{"compound": "triclinic ordered BaGe0.5Si3.5O9", "space_group": "P1", "method": "DFT (r2SCAN)", "volume [Å³/atom]": 15}
{"compound": "triclinic GdPaHf6O16", "space_group": "P1", "method": "DFT (r2SCAN)", "volume [Å³/atom]": 12}
{"compound": "cubic LiCuSb", "space_group": "F-43m", "method": "DFT (r2SCAN)", "volume [Å³/atom]": 18}
{"compound": "orthorhombic TaMoTe4", "space_group": "Pmn2_1", "method": "r2SCAN+D4", "volume [Å³/atom]": 26}